Formula	Symmetry	experiment	Method	Remark	Result
Li<sub>3</sub>YAs<sub>2</sub>	No. 164	-	r²SCAN	-	G 50 GPa; E-modulus 116 GPa
CaYP2	R-3m	-	r2SCAN, for the best-conducting or the mean polarisation	above a zero of ε1 at 1.47 eV that is too damped to count	lowest plasmon excitation energy (polarization-averaged or polarized along the best-conducting direction) 15.83 eV
WN	Pm-3m	WN (hexagonal, P-6m2): density 15940 kg/m³	r²SCAN	-	density 14.29 g/cm³; energy relative to competing phases -14 meV/atom; cohesive energy (E<sub>coh</sub>) 6.86 eV atom⁻¹; total DOS at the Fermi energy 0.26 per eV per atom
SrCaZnP<sub>2</sub>	No. 36	-	HSE	-	assured N<sub>v</sub>*K* for holes (HSE06) 1.7; assured HSE06 hole DOS effective mass 0.60 m_e; electron complexity factor (HSE06) 3.7; HSE06 electron effective mass along the lightest direction 0.37 m_e; largest principal electron effective mass (HSE06) 6.38 m_e; HSE06 minimum direct CB1–CB2 splitting near the CBM 1.09 eV